With PBE0-D3(BJ)//ωB97X-D3(BJ), we obtain for the gas-phase protolysis BI2CH3 + HI → BI3 + CH4 (remark: the same calculation in ωB97M-V missed its lab check on activation energies) an activation enthalpy at 298 K (from separated reactants, singlet path) of 93.2 kJ/mol.
Calculations on the homogeneous gas-phase protolytic reaction between BBr(OH)2 and H2O producing B(OH)3 and HBr with ωB97M-V//ωB97X-D3(BJ) (remark: this method missed its lab check on activation energies) yield an activation enthalpy at 298 K (from separated reactants, singlet path) of 28.5 kJ/mol.